First-principles data

| Crystal | Symmetry | System | Method | Relaxation volume of one C interstitial [Å3] | ΔM_tot of the cell on adding one C atom [Bohr magnetons] |
|---|---|---|---|---|---|
| Ga₄SnSb₂Te | No. 121 | C interstitial defect (Cᵢ) | r²SCAN+rVV10 | 7.3 | 0.90 |